DFT results

* triclinic C₇H₅AlCl₂O₂ in P1̄: r²SCAN+rVV10 electrons per atom (filled shells, Al 3p) 0.8, band centre from the valence band top (filled shells, Al 3p) -4.17 eV, electrons per atom (filled shells, H 1s) 0.7, band centre from the valence band top (filled shells, H 1s) -4.93 eV, electrons per atom (filled shells, C 2p) 2.7, band centre from the valence band top (filled shells, C 2p) -4.18 eV
* hexagonal AlIn₂Hf₆ in P6̄2m: DFT (r2SCAN) electrons per atom (filled shells, Hf 5d) 3.0, band centre from the Fermi level (filled shells, Hf 5d) -1.51 eV, electrons per atom (filled shells, In 5s) 1.1, band centre from the Fermi level (filled shells, In 5s) -6.13 eV, electrons per atom (filled shells, In 5p) 2.4, band centre from the Fermi level (filled shells, In 5p) -2.51 eV
* Ca2YZn4Ge4 in Immm: DFT (r2SCAN) electrons per atom (filled shells, Y 4d) 2.3, band centre from the Fermi level (filled shells, Y 4d) -2.28 eV, electrons per atom (filled shells, Zn 3d) 10, band centre from the Fermi level (filled shells, Zn 3d) -7.90 eV, electrons per atom (filled shells, Ge 4s) 1.6, band centre from the Fermi level (filled shells, Ge 4s) -9.14 eV
* KHg(CN)2Cl·H2O in Pnma: r²SCAN+rVV10 electrons per atom (filled shells, Cl 3p) 5.7, band centre from the valence band top (filled shells, Cl 3p) -1.34 eV
* monoclinic Ag₇Se₂S₂ in Cm: DFT (r2SCAN) electrons per atom (filled shells, Ag 4d) 9.8, band centre from the Fermi level (filled shells, Ag 4d) -3.79 eV, electrons per atom (filled shells, Se 4p) 4.8, band centre from the Fermi level (filled shells, Se 4p) -2.88 eV, electrons per atom (filled shells, S 3p) 4.9, band centre from the Fermi level (filled shells, S 3p) -2.91 eV
* BaAgAu2In in I-4m2: DFT (r2SCAN) electrons per atom (filled shells, Ba 5p) 6.0, band centre from the Fermi level (filled shells, Ba 5p) -13.72 eV, electrons per atom (filled shells, Ag 4d) 9.9, band centre from the Fermi level (filled shells, Ag 4d) -4.66 eV, electrons per atom (filled shells, Au 5d) 9.7, band centre from the Fermi level (filled shells, Au 5d) -4.53 eV
* orthorhombic ZnLaTlTe₃ in Cmcm: r²SCAN+rVV10 electrons per atom (filled shells, Tl 6s) 1.9, band centre from the valence band top (filled shells, Tl 6s) -4.62 eV, electrons per atom (filled shells, Tl 6p) 1.1, electrons per atom (filled shells, La 5d) 1.9, electrons per atom (filled shells, La 4f) 0.2, band centre from the valence band top (filled shells, La 4f) -1.03 eV
* Sc4AgGa3 in P4/mmm: DFT (r2SCAN) electrons per atom (filled shells, Sc 3d) 1.9, band centre from the Fermi level (filled shells, Sc 3d) -1.90 eV, electrons per atom (filled shells, Ag 4d) 9.7, band centre from the Fermi level (filled shells, Ag 4d) -5.45 eV, electrons per atom (filled shells, Ga 4s) 1.3, band centre from the Fermi level (filled shells, Ga 4s) -6.64 eV
* monoclinic GaMgAs in C2: DFT (r2SCAN) electrons per atom (filled shells, Ga 4s) 1.2, band centre from the valence band top (filled shells, Ga 4s) -6.56 eV, electrons per atom (filled shells, Ga 4p) 2.0, electrons per atom (filled shells, As 4s) 1.7, band centre from the valence band top (filled shells, As 4s) -11.18 eV, electrons per atom (filled shells, As 4p) 4.4
* UBr2Cl in Cmcm: r²SCAN+rVV10 electrons per atom (filled shells, U 6d) 1.7, electrons per atom (filled shells, U 5f) 3.2, band centre from the valence band top (filled shells, U 5f) -0.44 eV, electrons per atom (filled shells, Br 4p) 5.2, band centre from the valence band top (filled shells, Br 4p) -4.35 eV, electrons per atom (filled shells, Cl 3p) 5.3
* Na2CoP2O7 in P42/mnm: r²SCAN+U electrons per atom (filled shells, Co 3d) 7.2, band centre from the valence band top (filled shells, Co 3d) -2.40 eV, electrons per atom (filled shells, P 3p) 1.1, band centre from the valence band top (filled shells, P 3p) -6.01 eV, electrons per atom (filled shells, O 2p) 5.1, band centre from the valence band top (filled shells, O 2p) -3.73 eV
* orthorhombic Ga₄Rh₅Sr₂ in Fmmm: DFT (r2SCAN) electrons per atom (filled shells, Rh 4d) 8.5, band centre from the Fermi level (filled shells, Rh 4d) -2.06 eV, electrons per atom (filled shells, Ga 4s) 1.2, band centre from the Fermi level (filled shells, Ga 4s) -6.61 eV, electrons per atom (filled shells, Ga 4p) 2.1, band centre from the Fermi level (filled shells, Ga 4p) -2.80 eV
* tetragonal Zn₂Au₄Ni in I4/mmm: DFT (r2SCAN) electrons per atom (filled shells, Ni 3d) 9.0, band centre from the Fermi level (filled shells, Ni 3d) -1.30 eV, electrons per atom (filled shells, Au 5d) 9.7, band centre from the Fermi level (filled shells, Au 5d) -4.87 eV, electrons per atom (filled shells, Zn 3d) 10, band centre from the Fermi level (filled shells, Zn 3d) -7.62 eV
* trigonal Sn₂Cs₃GeBr₉ in P3̄m1: r²SCAN+rVV10 electrons per atom (filled shells, Cs 5p) 6.0, band centre from the valence band top (filled shells, Cs 5p) -9.43 eV, electrons per atom (filled shells, Sn 5s) 1.9, band centre from the valence band top (filled shells, Sn 5s) -6.57 eV, electrons per atom (filled shells, Sn 5p) 1.6, electrons per atom (filled shells, Ge 4s) 1.9
* rhombohedral AcTlSe₂ in R3̄m: r²SCAN+rVV10 electrons per atom (filled shells, Tl 6s) 1.9, band centre from the valence band top (filled shells, Tl 6s) -4.34 eV, electrons per atom (filled shells, Tl 6p) 0.9, electrons per atom (filled shells, Ac 6d) 1.8, electrons per atom (filled shells, Ac 5f) 0.4, band centre from the valence band top (filled shells, Ac 5f) -2.66 eV
* orthorhombic Cr₂LaCaO₆ in Pmn2₁: r²SCAN+U electrons per atom (filled shells, La 5d) 1.2, band centre from the valence band top (filled shells, La 5d) -3.59 eV, electrons per atom (filled shells, La 4f) 0.2, band centre from the valence band top (filled shells, La 4f) -2.49 eV, electrons per atom (filled shells, Cr 3d) 4.0, band centre from the valence band top (filled shells, Cr 3d) -2.87 eV
* orthorhombic BaFrAs in Pnma: r²SCAN+rVV10 electrons per atom (filled shells, Ba 5p) 6.0, band centre from the valence band top (filled shells, Ba 5p) -13.22 eV, electrons per atom (filled shells, As 4s) 1.8, band centre from the valence band top (filled shells, As 4s) -8.58 eV, electrons per atom (filled shells, As 4p) 4.9, band centre from the valence band top (filled shells, As 4p) -0.59 eV
* hexagonal Zn₁₅V in P6̄m2: DFT (r2SCAN) electrons per atom (filled shells, V 3d) 4.4, band centre from the Fermi level (filled shells, V 3d) -1.41 eV, electrons per atom (filled shells, Zn 3d) 10, band centre from the Fermi level (filled shells, Zn 3d) -8.00 eV
* PdSn4As2 in C2/m: r²SCAN+rVV10 electrons per atom (filled shells, As 4s) 1.6, band centre from the Fermi level (filled shells, As 4s) -11.17 eV, electrons per atom (filled shells, As 4p) 3.6, band centre from the Fermi level (filled shells, As 4p) -3.37 eV
* monoclinic PuUK₂Se₄ in P2/m: r²SCAN+rVV10 electrons per atom (filled shells, Pu 5f) 5.4, band centre from the Fermi level (filled shells, Pu 5f) -1.19 eV, electrons per atom (filled shells, Se 4p) 4.7, band centre from the Fermi level (filled shells, Se 4p) -3.38 eV
* monoclinic PdCo₂Rb₂S₄ in C2/m: DFT (r2SCAN) electrons per atom (filled shells, S 3p) 4.7, band centre from the valence band top (filled shells, S 3p) -3.80 eV
* BiFe2InO6 in R3: r²SCAN+U electrons per atom (filled shells, In 5s) 0.6, band centre from the valence band top (filled shells, In 5s) -5.50 eV, electrons per atom (filled shells, In 5p) 0.7, band centre from the valence band top (filled shells, In 5p) -3.99 eV, electrons per atom (filled shells, O 2p) 5.1, band centre from the valence band top (filled shells, O 2p) -3.09 eV
* monoclinic Ga₁₁BiBa₂O₂₀ in Cm: DFT (r2SCAN) electrons per atom (filled shells, Ga 4s) 0.5, band centre from the valence band top (filled shells, Ga 4s) -5.31 eV, electrons per atom (filled shells, Ga 4p) 0.8, band centre from the valence band top (filled shells, Ga 4p) -3.11 eV, electrons per atom (filled shells, O 2p) 5.0, band centre from the valence band top (filled shells, O 2p) -1.97 eV
* tetragonal Ca₂SbAs₂ in P4/mbm: r²SCAN+rVV10 electrons per atom (filled shells, Sb 5s) 1.8, band centre from the Fermi level (filled shells, Sb 5s) -8.86 eV, electrons per atom (filled shells, Sb 5p) 3.3, band centre from the Fermi level (filled shells, Sb 5p) -2.91 eV, electrons per atom (filled shells, As 4s) 1.8, band centre from the Fermi level (filled shells, As 4s) -10.17 eV
* monoclinic U₂LiNa₃S₆ in C2/m: DFT (r2SCAN) electrons per atom (filled shells, U 6d) 2.4, electrons per atom (filled shells, U 5f) 2.9, band centre from the Fermi level (filled shells, U 5f) -1.24 eV, electrons per atom (filled shells, S 3p) 4.7, band centre from the Fermi level (filled shells, S 3p) -3.20 eV
* orthorhombic Zn₂OF₂ in Ibam: DFT (r2SCAN) electrons per atom (filled shells, Zn 3d) 9.9, band centre from the valence band top (filled shells, Zn 3d) -4.54 eV, electrons per atom (filled shells, O 2p) 5.4, band centre from the valence band top (filled shells, O 2p) -2.64 eV, electrons per atom (filled shells, F 2p) 5.8, band centre from the valence band top (filled shells, F 2p) -4.39 eV
* orthorhombic SnBr₂ (tin(II) bromide) in Pnma: r²SCAN+rVV10 electrons per atom (filled shells, Sn 5s) 1.9, band centre from the valence band top (filled shells, Sn 5s) -4.85 eV, electrons per atom (filled shells, Sn 5p) 1.5, electrons per atom (filled shells, Br 4p) 5.3, band centre from the valence band top (filled shells, Br 4p) -2.12 eV
* orthorhombic IrNiMoV in Pmmm: DFT (r2SCAN) electrons per atom (filled shells, Ir 5d) 7.9, band centre from the Fermi level (filled shells, Ir 5d) -3.71 eV
* Fr3LaSb2O6 in P-3m1: DFT (r2SCAN) electrons per atom (filled shells, La 5d) 1.2, band centre from the valence band top (filled shells, La 5d) -2.76 eV, electrons per atom (filled shells, La 4f) 0.2, band centre from the valence band top (filled shells, La 4f) -1.68 eV, electrons per atom (filled shells, Sb 5s) 1.3, band centre from the valence band top (filled shells, Sb 5s) -6.28 eV
* rhombohedral Al₂Co₁₅La₂ in R3̄m: DFT (r2SCAN) electrons per atom (filled shells, La 5d) 2.6, band centre from the Fermi level (filled shells, La 5d) -2.68 eV, electrons per atom (filled shells, La 4f) 0.2, band centre from the Fermi level (filled shells, La 4f) -1.75 eV, electrons per atom (filled shells, Co 3d) 7.8, band centre from the Fermi level (filled shells, Co 3d) -2.59 eV
* tetragonal InNi₂Np₂ in P4/mbm: DFT (r2SCAN) electrons per atom (filled shells, Np 6d) 2.7, band centre from the Fermi level (filled shells, Np 6d) -2.48 eV, electrons per atom (filled shells, Np 5f) 4.1, band centre from the Fermi level (filled shells, Np 5f) -0.92 eV, electrons per atom (filled shells, Ni 3d) 8.8, band centre from the Fermi level (filled shells, Ni 3d) -2.09 eV
* orthorhombic InOCl (indium oxychloride) in Pmmn: r²SCAN+rVV10 electrons per atom (filled shells, Cl 3p) 5.3, band centre from the valence band top (filled shells, Cl 3p) -1.54 eV